{"compound": "HfN on nitride planes Al·Al·Al·Al·Al·Al·Al·Al·Al·Al on GaN at −2% strain", "method": "PBE", "remark": "planes in order from the GaN", "buckling height of the least buckled nitride plane [Å]": 0.60, "depth of the 2DEG in the channel [Å]": 11.1, "subband energy separation [eV]": 0.336}
{"compound": "HF + CF₃COOH (T = 240 °C, p = 1500 Pa)", "method": "B3LYP-D3(BJ)", "remark": "the pressure is the additive's, beside 1,000 Pa of HF", "helper saddle energy (nitride) [eV]": -0.45, "additive-assisted transition-state energy on oxide [eV]": 0.26}
{"compound": "tetragonal BrFPb", "space_group": "P4/nmm", "method": "DD-r²SCANH with spin-orbit coupling", "theoretical band gap [eV]": 3.89}
{"compound": "Ti2WB6", "space_group": "C2/m", "method": "r2SCAN", "D_calc [g cm⁻³]": 7.46, "energy above the lowest-energy combination of other phases [meV atom⁻¹]": 49, "cohesive energy [eV atom⁻¹]": 6.85, "DOS at the Fermi level [per eV per atom]": 0.27}
{"compound": "orthorhombic O₄Pr₄S₃", "space_group": "Amm2", "method": "HSE06", "mean atomic volume [Å3/atom]": 19.4}
{"compound": "tetragonal P₃Pr₂Pt₄", "space_group": "I4̄m2", "method": "r2SCAN", "D_calc [g cm⁻³]": 11.50, "energy above the lowest-energy combination of other phases [meV atom⁻¹]": -18, "DOS at the Fermi level [per eV per atom]": 0.23}
{"compound": "tetragonal AcB₄Ir₄", "space_group": "P4₂/n", "method": "PBEsol", "theoretical band gap [eV]": 0.00}
{"compound": "trigonal BrCa₂H₃", "space_group": "P3̄m1", "method": "r2SCAN", "mean atomic volume [Å3/atom]": 15.0}
{"compound": "alpha-Sn", "space_group": "Fd-3m", "observed": "density 5.77 g/cm³ (α (gray tin, diamond cubic)), cohesive energy 3.12 eV per atom (α)", "method": "PBE", "D_calc [g cm⁻³]": 5.35, "energy above the lowest-energy combination of other phases [meV atom⁻¹]": 0, "cohesive energy [eV atom⁻¹]": 3.17, "DOS at the Fermi level [per eV per atom]": 0.08}
{"compound": "SbTe3", "space_group": "R-3m", "method": "r²SCAN+rVV10", "D_calc [g cm⁻³]": 6.67, "energy above the lowest-energy combination of other phases [meV atom⁻¹]": 107, "cohesive energy [eV atom⁻¹]": 2.52, "DOS at the Fermi level [per eV per atom]": 0.56}
{"compound": "Si: the Si(001) surface with 3 N and 2 H added, structure 448b29", "method": "PBEsol", "ΔE vs. initial structure [eV]": -2.56}
{"compound": "SnS doped to 10^19 cm⁻³ with lithium, grown at 400 °C in 10^−2.5 bar of hydrogen with the anion chemical potential a fraction 1 of the way from the anion-poor to the anion-rich limit, and subsequently annealed at 275 °C", "method": "r²SCAN", "remark": "hydrogen from H2 or its compound with the anion, whichever gives it the lower chemical potential; in holes, at the solubility limit", "common logarithm of the doping limit per cubic centimetre": 20.37}